DFT results

cubic Cd3ZnSe4 (P-43m, no. 215) by Stillinger-Weber (force field) → lowest ω_opt(Γ) (< 0 if imaginary) 103.7 cm-1